Calculated properties

ordered Rb0.5Na0.5NiF3 in Amm2 by r2SCAN+rVV10 => calculated density 4.50 g/cm³, cohesive energy 4.31 eV/atom
Ca7Fe2O10 in P-1 by r2SCAN+U => formation energy from the elements -2.82 eV/atom
(111)-oriented L10 TaIr surface by r²SCAN => surface energy 2.99 J/m2
NiSbSe in P2_13 by GGA-PBE => magnetization M 0.00 μB per atom
NaNbO3 (sodium metaniobate) in Im-3 by r²SCAN => calculated density 4.61 g/cm³, ΔE vs. competing phases 11 meV atom⁻¹, cohesive energy 5.94 eV/atom [measured: NaNbO3 (natroniobite): density = 4.4 g/cm³ (natural mineral)]
Ir6Ga2B in Fm-3m by GGA-PBE => formation energy from the elements -0.15 eV/atom
RbTlBr3 in C2/m by r2SCAN with spin-orbit coupling => energy gap from the r2SCAN meta-GGA with spin-orbit interaction 1.90 eV
LiCr(CN2)2 in Pnnm by GGA-PBE => formation energy from the elements -0.28 eV/atom
O3-NaScO2 in R-3m by GGA-PBE => magnetization M 0.00 μB per atom
NaMnF4 in P2_1/c by r²SCAN => spin polarisation of the current along its most favourable direction 0.0 %, maximum altermagnetic spin splitting 0.00 eV, average altermagnetic spin splitting 0.000 eV, energy of the lowest non-altermagnetic order relative to the lowest altermagnetic order -10.7 meV per magnetic atom
Cs3VO(CO3)(O2)2 in Cm by r2SCAN+rVV10 => incompressibility 30 GPa
VO2F (vanadium dioxide fluoride) in P2_1/c by HSE => calculated Eg (direct) 3.07 eV